First-principles data

Task: estimate the LAK result for Rh5B4 (space group P63/mmc) (under an applied pressure of 20 GPa).
Answer: density of states within about 0.4 eV of the Fermi level 0.286 states/eV per atom

Task: estimate the PBE result for TlFe3Te3 (space group P63/m).
Answer: density of states within about 0.4 eV of the Fermi level 0.655 states/eV per atom, spin polarisation near the Fermi level 37.18 % and largest spin moment on one atom 2.162 μB

Q: What does rev-vdW-DF2 give for TaNbP2 (space group Cm)?
A: The density of states within about 0.4 eV of the Fermi level is 0.234 states/eV per atom.

Task: estimate the PBE+D3(BJ) result for MoSTe (space group P3m1) (biaxially strained by +0.5% in the (0001) plane).
Answer: density of states within about 0.4 eV of the Fermi level 0.111 states/eV per atom, energy relative to the unstrained cell 0.545 meV/atom and mean in-plane stress, positive in tension 1.031 GPa

Q: What does r2SCAN give for Mo5B2Si (space group I4/mcm)?
A: The density of states within about 0.4 eV of the Fermi level is 0.597 states/eV per atom.

Task: estimate the MS2 result for NbSiC2 (space group P3m1) (uniaxially strained by +2.4% along [0001]).
Answer: density of states within about 0.4 eV of the Fermi level 0.215 states/eV per atom

Task: estimate the TPSS result for MnFe2Pd2Ni7 (space group Pmm2).
Answer: density of states within about 0.4 eV of the Fermi level 0.708 states/eV per atom, spin polarisation near the Fermi level -46.78 % and largest spin moment on one atom 3.626 μB

Task: estimate the PBEsol result for W3P (space group I-42m).
Answer: density of states within about 0.4 eV of the Fermi level 0.593 states/eV per atom